DFT results

* monoclinic TlAuI₆ (C2/m): vdW-DF2 calculated lowest direct band-gap energy E_dir 1.036 eV
* tetragonal MgS(001) surface (P4₂/mnm), t_film = 10.2 Å: TASK calculated lowest direct band-gap energy E_dir 5.667 eV
* Cu2TeBr6 (R-3): DFT (LDA) calculated lowest direct band-gap energy E_dir 1.408 eV
* SnGeSb4Te8 (C2/m): HSE06@PBE calculated lowest direct band-gap energy E_dir 0.521 eV